| compound | space group | system | functional | remark | result |
|---|---|---|---|---|---|
| 4H-SiC | P63mc | Si on C's site next to interstitial F, in its lowest form at each charge | DFT-r2SCAN | not checked against measurements | relaxation volume (charge +3, Fermi level at the valence band top) 17.9 Å³; relaxation volume (charge +3, Fermi level at the conduction band bottom) 19.0 Å³; slope of the formation energy with tensile biaxial strain in the (001) plane (charge +3, Fermi level at the valence band top) -752 meV/%; slope of the formation energy with tensile strain under uniaxial stress along [100] (charge +3, Fermi level at the valence band top, minimum over orientations) -318 meV/%; slope of the formation energy with tensile strain under uniaxial stress along [100] (charge +3, Fermi level at the valence band top, maximum over orientations) -266 meV/% |
| monoclinic HfO₂ | P2₁/c | barium atom occupying a hafnium lattice site adjacent to fluorine in an interstitial position, in its lowest form at each charge | DFT-HSE06 | not checked against measurements | relaxation volume (charge -3, Fermi level at the valence band top) 23.9 Å³; relaxation volume (charge -3, Fermi level at the conduction band bottom) 23.7 Å³; slope of the formation energy with tensile biaxial strain in the (001) plane (charge -3, Fermi level at the valence band top) -410 meV/%; slope of the formation energy with tensile strain under uniaxial stress along [100] (charge -3, Fermi level at the valence band top) -206 meV/% |
| wurtzite GaN | P63mc | Fe on Ga's site next to Ge on Ga's site, in its lowest form at each charge | DD-r2SCAN | not checked against measurements | relaxation volume (charge 0) 1.7 Å³; slope of the formation energy with tensile biaxial strain in the (001) plane (charge 0) -43 meV/%; slope of the formation energy with tensile strain under uniaxial stress along [100] (charge 0, minimum over orientations) -25 meV/%; slope of the formation energy with tensile strain under uniaxial stress along [100] (charge 0, maximum over orientations) -3 meV/% |
| rutile SnO₂ | - | tantalum atom occupying a tin lattice site adjacent to a zinc atom occupying a tin lattice site, in its lowest form at each charge | DFT-HSE06 | not checked against measurements | relaxation volume (charge 0) 0.3 Å³ |
| Ge | - | substitutional silicon dopant adjacent to fluorine in an interstitial position, in its lowest form at each charge | DD-r2SCAN | - | relaxation volume (charge +1, Fermi level at the valence band top) 15.2 Å³; relaxation volume (charge +1, Fermi level at the conduction band bottom) 23.0 Å³; slope of the formation energy with tensile biaxial strain in the (001) plane (charge +1, Fermi level at the valence band top) -91 meV/%; slope of the formation energy with tensile strain under uniaxial stress along [110] (charge +1, Fermi level at the valence band top, minimum over orientations) -85 meV/%; slope of the formation energy with tensile strain under uniaxial stress along [110] (charge +1, Fermi level at the valence band top, maximum over orientations) -4 meV/% |
| cubic Y2O3 | Ia-3 | interstitial Ta, in the lowest form on its migration path | DFT-r2SCAN | not checked against measurements | relaxation volume (charge +2, Fermi level at the valence band top) 13.2 Å³; relaxation volume (charge +2, Fermi level at the conduction band bottom) 21.9 Å³ |
| theta-Al₂O₃ | - | chromium in an interstitial position, in the lowest form on its migration path | DFT-r2SCAN | a rival form or path lies close; not checked against measurements | relaxation volume (charge 0) 17.1 Å³ |
| monoclinic ZrO₂ | - | gallium atom occupying a zirconium lattice site adjacent to a nitrogen atom occupying an oxygen lattice site, in its lowest form at each charge | DFT-HSE06 | not checked against measurements | relaxation volume (charge +2, Fermi level at the valence band top) 2.4 Å³; relaxation volume (charge +2, Fermi level at the conduction band bottom) 1.2 Å³; slope of the formation energy with tensile biaxial strain in the (001) plane (charge +2, Fermi level at the valence band top) -72 meV/%; slope of the formation energy with tensile strain under uniaxial stress along [100] (charge +2, Fermi level at the valence band top) -45 meV/% |
| hexagonal La₂O₃ | P3̄m1 | zirconium atom occupying a lanthanum lattice site adjacent to an oxygen vacancy, in its lowest form at each charge | DFT-HSE06 | not checked against measurements | relaxation volume (charge +1, Fermi level at the valence band top) -2.7 Å³; relaxation volume (charge +1, Fermi level at the conduction band bottom) -1.9 Å³; slope of the formation energy with tensile biaxial strain in the (001) plane (charge +1, Fermi level at the valence band top) 79 meV/%; slope of the formation energy with tensile strain under uniaxial stress along [100] (charge +1, Fermi level at the valence band top, minimum over orientations) -8 meV/%; slope of the formation energy with tensile strain under uniaxial stress along [100] (charge +1, Fermi level at the valence band top, maximum over orientations) 51 meV/% |
| diamond cubic Si | Fd-3m | Bi on Si's site next to Zn on Si's site, in its lowest form at each charge | DFT-r2SCAN | - | relaxation volume (charge -1, Fermi level at the valence band top) 16.0 Å³; relaxation volume (charge -1, Fermi level at the conduction band bottom) 18.8 Å³; slope of the formation energy with tensile biaxial strain in the (001) plane (charge -1, Fermi level at the valence band top) -122 meV/%; slope of the formation energy with tensile strain under uniaxial stress along [110] (charge -1, Fermi level at the valence band top, minimum over orientations) -62 meV/%; slope of the formation energy with tensile strain under uniaxial stress along [110] (charge -1, Fermi level at the valence band top, maximum over orientations) -53 meV/% |
| cubic Sc2O3 | Ia-3 | Ga on Sc's site next to a vacancy of Sc, in the lowest form on its migration path | DFT-PBEsol | a rival form or path lies close; not checked against measurements | relaxation volume (charge -3, Fermi level at the valence band top) 5.8 Å³; relaxation volume (charge -3, Fermi level at the conduction band bottom) 2.8 Å³ |
| InP (indium phosphide) | - | technetium atom occupying an indium lattice site, in its lowest form at each charge | DFT-HSE06 | - | relaxation volume (charge 0) -15.6 Å³; slope of the formation energy with tensile biaxial strain in the (001) plane (charge 0) 63 meV/%; slope of the formation energy with tensile strain under uniaxial stress along [110] (charge 0) 31 meV/% |